* Cu2GaCrO4 in P-3m1: r²SCAN+U band gap pressure coefficient 24.6 meV/GPa, theoretical derivative of the band gap with respect to ln V -4.02 eV, theoretical V(∂Eg^dir/∂V) -3.97 eV, d ln M/d ln V 0.25, bulk modulus 163 GPa
* CoScGe in P4/nmm, no. 129: DFT-r2SCAN electric field gradient (EFG) Vzz at scandium nuclei -0.83 ×10²¹ V/m², Sc quadrupolar asymmetry parameter ηQ 0.00, modulus of the scandium nuclear quadrupole coupling e²Qq/h 4.42 MHz, highest nuclear quadrupole resonance frequency of scandium 0.947 MHz, electric field gradient (EFG) Vzz at cobalt nuclei -3.04 ×10²¹ V/m², Co quadrupolar asymmetry parameter ηQ 0.00
* Y6MoO12 in R-3: DFT-r2SCAN elastic modulus c15 7.6 GPa
* Ca3P14 in P21/c: DFT-r2SCAN effective mass of electrons 0.83 m₀
* Al₂Pt₂CoMnTi₂ in P-4m2, no. 115: DFT-r2SCAN mean net atomic charge of Ti from Bader analysis 1.48 e, mean net atomic charge of Mn from Bader analysis -0.47 e, mean net atomic charge of Co from Bader analysis -0.63 e, mean net atomic charge of Pt from Bader analysis -2.81 e, mean net atomic charge of Al from Bader analysis 1.88 e
* AlInY₂ in Amm2, no. 38: DFT-r2SCAN μ0M 0.056 T, spin polarisation P(EF) 37 %
* anticotunnite Cs₂Se: r²SCAN+rVV10 shortest Cs–Se distance 3.49 Å
* Mo₁₄TiHf in Cmmm, no. 65: DFT-r2SCAN DOS at the Fermi level 0.49 per eV per atom
* Sn₂Ca₃Li₄N₆ in C2/m, no. 12, 119Sn nuclear gamma resonance (NGR) spectrum: DFT-r2SCAN Sn Mössbauer isomer shift with respect to CaSnO₃ or SnO₂ 1.04 mm/s, quadrupolar splitting for Sn -1.67 mm/s, electric field gradient (EFG) Vzz at tin nuclei 18.4 ×10²¹ V/m², Sn quadrupolar asymmetry parameter ηQ 0.78
* ZnLiCsPo₂ in I-4m2, no. 119: r²SCAN+rVV10 V/N 32.9 Å^3/atom
* Mo₄V₅Nb in P4/mmm, no. 123: DFT-r2SCAN DOS at the Fermi level 0.90 per eV per atom
* Sn₃AgLa₅ in P6₃/mcm, no. 193: DFT-r2SCAN V/N 31.9 Å^3/atom
* Al₃V₁₂Ge in Pmmm, no. 47: DFT-r2SCAN magnetic moment per atom 0.00 μB per atom
* Y4Ni3Ge in Pmm2: DFT-r2SCAN bulk elastic modulus 80 GPa
* VLaSi₃ in P6₃/mmc, no. 194: DFT-r2SCAN first-neighbor distance r(Si–Si) 2.43 Å, shortest V–Si distance 2.55 Å, shortest La–Si distance 3.07 Å
* Os₂BaP₂ in I4/mmm, no. 139: DFT-HSE06 theoretical electronic band gap 0.00 eV